First-principles data

With MS-B86bl, we obtain for Ca substituting for La (site 1 of 3) in La5Ru2Ga (Fmmm) (1 in 20) (remark: doubtful: it includes the strain energy of another functional's geometry) an energy of substitution of 0.57 eV.
Calculations on the neutral gallium vacancy (V(Ga)) (site 3 of 7) in triclinic InGa7TeSe7 (P1, triclinic) (32-atom cell) with GAM (remark: doubtful: the moment doesn't fit the electron count, so bands are partly filled on this k-mesh) yield a cell spin magnetic moment of 0.756 μ_B and a maximum local spin moment of 0.165 μ_B.